CuRuTi6 (I4/mmm) by rVV10 (remark: doubtful: it includes the strain energy of another functional's geometry) -> ΔHf -0.20 eV atom⁻¹
CdIn4P4Se (R3m) by PET-MAD-S 1.6 (machine-learned potential) -> ΔHf -0.44 eV atom⁻¹